DFT results

1. LiScTi2O6 in R3: r²SCAN average volume per atom 10.5 A^3/atom
2. NaScSiO4 in R-3: r²SCAN enthalpy of formation -3.03 eV per atom